Computed values

| compound | space group | functional | DOS near E_F (about ±0.2 eV) [states/eV per atom] |
|---|---|---|---|
| Ti-Ru compound TiRu₂ | #227 | AM05 | 1.202 |